Computed values

Compound, Case, Functional, Remark, Result
Si(001)-2×1 surface without adsorbates, "band of the antisymmetric Si-H stretch of SiH3 bonded to Sn (one mode per cell) at the reacting site after the step SiH4(g) → SiH3* + H* (at the two atoms of one dimer (bare Si and bare Sn)), 2.4 nm² per periodic cell", r2SCAN+rVV10, the product may have lower forms, avg. bond length (stretching bonds) 1.482 Å; Cartesian force constant of the bonded pair projected onto the bond axis 17.0 eV/Å²
amorphous SiO2 with 4.1 OH per nm², "band of the C-C stretch of CH3 bonded to C (mixed with the wag of CH2 bonded to C and Si; one mode per cell) at the reacting site after the step O-H* + Si(nPr)Cl3 → O-Si(nPr)Cl2* + HCl, 1.5 nm² cell", PBEsol, "one small patch, and a learned potential made the glass; the product may have lower forms", avg. bond length (stretching bonds) 1.522 Å